Simulation summary

When TaNbAsO7F (Amm2) (on the lattice of TaNbSbO7F) is calculated with GGA-PBEsol, the density of electronic states g(E) within roughly 0.4 eV on either side of the Fermi level is 0.214 states/eV per atom.